According to r2SCAN+rVV10, 1-octanethiol adsorbed on bare W(110) (1.48 nm² cell) has a nearest-neighbour distance from the molecule's S to surface W of 2.42 angstrom and a q_Bader of the adsorbed molecule of -0.31 e.